Compound & System & Theory & Remark & Result \\
\hline
In-Ga-Zn oxide (amorphous, 4:2:3 metal atomic ratio) & O atom (bonded to 3 In and 1 Zn; 3.45 Å from the defect) at an O vacancy (charge 0; the missing O was bonded to 2 In and 1 Zn; nearest metals In at 1.8 Å, Zn at 2.0 Å, In at 2.1 Å, In at 3.5 Å and Ga at 3.5 Å) & HSE06 on r2SCAN geometries & such values missed their lab check; a learned potential made the glass & C_Q(¹⁷O) 1.80 MHz \\
In-Ga-Zn oxide (amorphous, 2:1:3 metal atomic ratio) & O atom (bonded to 2 In and 1 Zn; 3.19 Å from the defect) at interstitial H (charge -1; as H on metal; nearest metals Ga at 1.6 Å, In at 1.9 Å, Zn at 2.7 Å, Zn at 3.0 Å and Ga at 3.2 Å) & LAK on r2SCAN geometries & such values missed their lab check; a learned potential made the glass; usually not the lowest form at this charge & C_Q(¹⁷O) 5.34 MHz \\
In-Ga-Zn oxide (amorphous, 1:3:6 metal atomic ratio) & O atom (bonded to 2 Ga and 1 Zn; 2.96 Å from the defect) at interstitial H (charge -1; as H on metal; nearest metals Zn at 1.6 Å, Zn at 1.8 Å, Zn at 2.6 Å, Ga at 2.9 Å and Ga at 3.4 Å) & r²SCAN & such values missed their lab check; a learned potential made the glass; usually not the lowest form at this charge; includes a lasting rearrangement of the glass; the sign means little, as η is near 1 & C_Q(¹⁷O) 3.95 MHz; EFG asymmetry parameter η 0.96 \\
In-Ga-Zn oxide (amorphous, 3:2:1 metal atomic ratio) & O atom (bonded to 2 In, 1 Ga and 1 Zn; 3.57 Å from the defect) at an O vacancy with two H 2.1 and 4.1 Å away (charge +2; as one H on metal and a hydroxyl; the missing O was bonded to 1 In and 2 Ga; the metals nearest to the vacant site are Ga at 2.4 Å, In at 2.5 Å, Ga at 2.6 Å, In at 3.2 Å and In at 3.3 Å) & LAK on r2SCAN geometries & such values missed their lab check; a learned potential made the glass & C_Q(¹⁷O) 1.28 MHz \\
amorphous oxide of In and Zn in the atomic ratio 1:2 & O atom (bonded to 1 In and 3 Zn at 1.99 to 2.24 Å), defect-free quenched configuration #6 & LAK on r2SCAN geometries & such values missed their lab check; a learned potential made the glass & C_Q(¹⁷O) 2.17 MHz \\
amorphous In-Ga-Zn oxide (In:Ga:Zn = 1:1:2) & O atom (bonded to 3 Zn; to 1 In and 3 Zn without the defect; 3.37 Å from the defect) at an O vacancy (charge 0; the missing O was bonded to 1 Ga and 3 Zn; nearest metals Ga at 1.4 Å, Zn at 1.7 Å, Zn at 1.7 Å, Zn at 2.3 Å and Zn at 3.3 Å) & r²SCAN & such values missed their lab check; a learned potential made the glass; the sign means little, as η is near 1 & C_Q(¹⁷O) 1.90 MHz; EFG asymmetry parameter η 0.97 \\
amorphous oxide of In and Zn in the atomic ratio 1:3 & O atom (bonded to 1 In and 3 Zn; 3.15 Å from the defect) at an O vacancy holding one H (charge +1; as H on metal; the missing O was bonded to 4 Zn; nearest metals Zn at 1.9 Å, Zn at 2.0 Å, Zn at 2.0 Å, Zn at 3.0 Å and Zn at 3.5 Å) & HSE06 on r2SCAN geometries & such values missed their lab check; a learned potential made the glass & C_Q(¹⁷O) 2.18 MHz \\
amorphous oxide of Ga and Zn in the atomic ratio 1:2 & O atom (bonded to 3 Ga; 2.61 Å from the defect) at interstitial H (charge -1; as H on metal; nearest metals Zn at 1.7 Å, Ga at 1.7 Å, Zn at 2.7 Å, Zn at 3.0 Å and Zn at 3.1 Å) & LAK on r2SCAN geometries & such values missed their lab check; a learned potential made the glass; usually not the lowest form at this charge & C_Q(¹⁷O) 4.81 MHz \\
In-Ga-Zn oxide (amorphous, 2:1:2 metal atomic ratio) & O atom (bonded to 1 In and 2 Ga at 1.83 to 2.15 Å), defect-free quenched configuration #7 & LAK on r2SCAN geometries & such values missed their lab check; a learned potential made the glass & C_Q(¹⁷O) 4.55 MHz \\
amorphous oxide of In and Ga in the atomic ratio 1:2 & O atom (bonded to 3 Ga; 2.91 Å from the defect) at an O vacancy (charge 0; the missing O was bonded to 3 Ga; nearest metals Ga at 1.6 Å, Ga at 1.7 Å, Ga at 2.3 Å, Ga at 2.9 Å and Ga at 3.1 Å) & LAK on r2SCAN geometries & such values missed their lab check; a learned potential made the glass & C_Q(¹⁷O) 5.49 MHz \\
amorphous oxide of Ga and Zn in the atomic ratio 2:1 & O atom (bonded to 3 Ga; 3.95 Å from the defect) at interstitial H (charge +1; as a hydroxyl; nearest metals Zn at 2.3 Å, Ga at 2.4 Å, Zn at 2.5 Å, Ga at 2.7 Å and Ga at 3.2 Å) & LAK on r2SCAN geometries & such values missed their lab check; a learned potential made the glass; includes a lasting rearrangement of the glass & C_Q(¹⁷O) 6.04 MHz \\
amorphous In-Ga oxide (In:Ga = 1:1) & O atom (bonded to 2 In and 1 Ga at 1.82 to 2.09 Å), defect-free, quenched sample 8 & LAK on r2SCAN geometries & such values missed their lab check; a learned potential made the glass & C_Q(¹⁷O) 4.57 MHz \\
InGaZnO$_{4}$ (amorphous, low density, 5.53 g/cm³) & O atom (bonded to 2 Ga and 1 Zn; 2.87 Å from the defect) at interstitial H (charge +1; as a hydroxyl; nearest metals Ga at 2.3 Å, Zn at 2.3 Å, Zn at 2.7 Å, Ga at 2.8 Å and In at 3.0 Å) & r²SCAN & such values missed their lab check; a learned potential made the glass & C_Q(¹⁷O) 5.39 MHz; EFG asymmetry parameter η 0.28 \\
amorphous In-Ga-Zn oxide (In:Ga:Zn = 5:1:6) & O atom (bonded to 2 In, 1 Ga and 1 Zn; 3.47 Å from the defect) at an O vacancy (charge 0; the missing O was bonded to 2 In and 1 Ga; nearest metals In at 1.6 Å, Ga at 1.7 Å, In at 2.4 Å, Zn at 3.3 Å and In at 3.6 Å) & LAK on r2SCAN geometries & such values missed their lab check; a learned potential made the glass; it may ionize in a larger cell & C_Q(¹⁷O) 1.73 MHz \\
amorphous oxide of In and Zn in the atomic ratio 1:5 & O atom (bonded to 4 Zn; 3.28 Å from the defect) at an O vacancy holding one H (charge +1; as H on metal; the missing O was bonded to 1 In and 3 Zn; nearest metals Zn at 2.0 Å, Zn at 2.2 Å, In at 2.6 Å, Zn at 2.7 Å and Zn at 3.2 Å) & LAK on r2SCAN geometries & such values missed their lab check; a learned potential made the glass & C_Q(¹⁷O) 3.56 MHz \\
amorphous oxide of In and Zn in the atomic ratio 2:1 & O atom (bonded to 4 In at 2.12 to 2.38 Å), defect-free quenched configuration #5 & r2SCAN with semicore states & such values missed their lab check; a learned potential made the glass & C_Q(¹⁷O) 2.58 MHz \\
amorphous In-Ga-Zn oxide (In:Ga:Zn = 10:1:1) & O atom (bonded to 4 In; 3.79 Å from the defect) at interstitial H (charge -1; as a hydroxyl; nearest metals Ga at 2.7 Å, Zn at 2.7 Å, In at 2.8 Å, In at 3.0 Å and In at 3.2 Å) & HSE06 on r2SCAN geometries & such values missed their lab check; a learned potential made the glass; it may ionize in a larger cell; metals trap two of the electrons, and in HSE06 such forms are almost never as stable as charge +1; includes a lasting rearrangement of the glass & C_Q(¹⁷O) -2.49 MHz \\
amorphous oxide of In and Zn in the atomic ratio 5:1 & O atom (bonded to 3 In and 1 Zn; 2.91 Å from the defect) at an O vacancy holding one H (charge +1; as H on metal; the missing O was bonded to 3 In; nearest metals In at 1.9 Å, In at 2.0 Å, In at 2.1 Å, Zn at 3.5 Å and In at 3.5 Å) & r²SCAN & such values missed their lab check; a learned potential made the glass; the sign means little, as η is near 1 & C_Q(¹⁷O) 1.80 MHz; EFG asymmetry parameter η 0.91 \\
In-Ga-Zn oxide (amorphous, 3:1:2 metal atomic ratio) & O atom (bonded to 1 In and 3 Zn; 3.14 Å from the defect) at an O vacancy holding one H (charge -1; as H on metal; the missing O was bonded to 1 In and 2 Zn; nearest metals Zn at 1.8 Å, In at 1.9 Å, Zn at 1.9 Å, In at 3.1 Å and Ga at 3.5 Å) & LAK on r2SCAN geometries & such values missed their lab check; a learned potential made the glass; it may ionize in a larger cell; metals trap two of the electrons, and in HSE06 such forms are almost never as stable as charge +1; the sign means little, as η is near 1 & C_Q(¹⁷O) -2.59 MHz \\
In-Ga-Zn oxide (amorphous, 3:1:1 metal atomic ratio) & O atom (bonded to 3 In and 1 Zn; 3.58 Å from the defect) at an O vacancy (charge 0; the missing O was bonded to 2 In and 2 Zn; nearest metals Zn at 1.6 Å, Zn at 1.8 Å, In at 1.8 Å, In at 2.5 Å and Zn at 3.7 Å) & r²SCAN & such values missed their lab check; a learned potential made the glass & C_Q(¹⁷O) -1.81 MHz; EFG asymmetry parameter η 0.60 \\
amorphous oxide of Ga and Zn in the atomic ratio 1:1 & O atom (bonded to 1 Ga and 2 Zn at 1.83 to 1.99 Å) (the lower in coupling of 2 such), defect-free quenched configuration #7 & LAK on r2SCAN geometries & such values missed their lab check; a learned potential made the glass & C_Q(¹⁷O) -3.22 MHz \\
amorphous Ga$_{2}$O$_{3}$ & O atom (bonded to 3 Ga; 3.95 Å from the defect) at an O vacancy with one H 3.0 Å away (charge -1; as H on metal; the missing O was bonded to 3 Ga; the metals nearest to the vacant site are Ga at 1.0 Å, Ga at 1.8 Å, Ga at 2.5 Å, Ga at 3.0 Å and Ga at 3.2 Å) & r²SCAN & such values missed their lab check; a learned potential made the glass; metals trap two of the electrons; includes a lasting rearrangement of the glass & C_Q(¹⁷O) 5.16 MHz; EFG asymmetry parameter η 0.25 \\
In-Ga-Zn oxide (amorphous, 2:3:1 metal atomic ratio) & O atom (bonded to 2 In, 1 Ga and 1 Zn; 3.32 Å from the defect) at an O vacancy (charge +2; the missing O was bonded to 1 In, 2 Ga and 1 Zn; nearest metals In at 2.0 Å, Ga at 2.0 Å, Zn at 2.2 Å, Ga at 2.4 Å and Ga at 3.4 Å) & r²SCAN & such values missed their lab check; a learned potential made the glass; includes a lasting rearrangement of the glass; the sign means little, as η is near 1 & C_Q(¹⁷O) -2.07 MHz; EFG asymmetry parameter η 0.94 \\
amorphous In-Ga oxide (In:Ga = 1:5) & O atom (bonded to 1 In and 2 Ga; 3.06 Å from the defect) at an O vacancy (charge 0; the missing O was bonded to 3 Ga; nearest metals Ga at 1.4 Å, Ga at 1.8 Å, Ga at 2.2 Å, Ga at 3.4 Å and Ga at 3.4 Å) & LAK on r2SCAN geometries & such values missed their lab check; a learned potential made the glass & C_Q(¹⁷O) 4.86 MHz \\